Calculated properties

vacancy-compensated Dy-doped Pca2₁ Hf$_{0.5}$Zr$_{0.5}$O$_2$, Dy on 12.5% of cation sites and vacancies on 3.12% of O sites, zero stress, one Hf$_{14}$Zr$_{14}$Dy$_4$O$_{62}$ special quasirandom structure (SQS) by HSE06 (remark: not checked against measurements) -> bulk modulus K (VRH) 198 GPa, Hill average of the shear modulus, μ$_H$ 89 GPa
clean Cu(111), ordered monolayer of the thiol C12H10S (R-SH → RS* + ½ H2, R = biphenyl-4-yl), 2-molecule cell, 5.21 molecules/nm² by rev-vdW-DF2 (remark: this kind of calculation missed its lab check; without the metal adatoms that real thiolates bind; such tilts were far too large) -> mean chain tilt from the substrate normal 8 °